Computed values

zinc-blende GaAs (space group F-43m), Ga on As's site next to interstitial H, charge 0, spin 1/2, about Cs symmetry, nucleus: As with 4 Ga at 2.44 to 2.47 Å, 3.95 Å from the atom with the most spin, mean of 2 alike | DFT-HSE06 (remark: rough, as it's sensitive to the k-mesh) | ⁷⁵As NQCC -7.34 MHz | EFG asymmetry parameter η 0.43